Calculated properties

At the r²SCAN level, cubic CrCu₃Se₄ in P4̄3m shows a net magnetic moment μ of 0.12 μ_B/atom. According to r²SCAN, LuNiGa in Pnma has a shear modulus μ of 37 GPa and a modulus of elasticity of 100 GPa. At the r²SCAN level, the (100) orthorhombic LaMg₂Pd surface in Cmcm shows a work function φ of 3.20 eV. At the PBEsol level, AlCHf₂ MAX phase shows an average volume per atom of 16.3 Å³ per atom.